Calculated properties

Calculations on GeNb6Pt (Pm-3) with r²SCAN yield a shear modulus of 84 GPa and a modulus of elasticity of 221 GPa.

Calculations on B2Be (Cmcm) with r²SCAN yield a shear modulus of 170 GPa and a modulus of elasticity of 386 GPa. Measurements on B2Be (P6/mmm) find a shear modulus of 154 GPa (ceramic, contains a small amount of Be2B, sample density 2.25 g/cm3).